the reaction cyclo[C(CHC)CH(O)CHCCH]* → CHCCHCH(O)CCHC* on Rh(100) / harmonic transition-state theory on RPBE//rev-vdW-DF2 / log10 of the forward rate constant in s⁻¹ (200 °C) 6.4 / log10 of the forward rate constant in s⁻¹ (300 °C) 7.6 / log10 of the forward rate constant in s⁻¹ (400 °C) 8.5 / log10 of the backward rate constant in s⁻¹ (300 °C) 2.2